At the PBEsol ΔSCF on r2SCAN geometries level, interstitial O in monoclinic ZrO2 [P21/c] (charge 0, on the O site with 3 Zr at 2.05 to 2.16 Å, atom: Zr with 8 O at 2.09 to 2.31 Å, 2.2 Å from the defect) (remark: such values missed their lab check, which had only other elements) shows a core-level Zr 3d binding-energy shift (relative to the perfect crystal) of 0.22 eV.